Computed values

Task: estimate the GGA-PBE result for TaGaP (P6̄2m) (remark: doubtful: it includes the strain energy of another functional's geometry).
Answer: E_form -0.2 eV per atom

Q: What does DFT-LDA give for ordered Ge₀.₄Si₀.₆ (Imm2)?
A: The E_form is 0.0 eV per atom.

Q: What does SevenNet-0 (machine-learned potential) give for a 2D sheet of FeNbSe₄?
A: The E_form is -0.5 eV per atom.

Task: estimate the PET-OMAD-S (machine-learned potential) result for Zn5Pb (R32).
Answer: E_form 0.1 eV per atom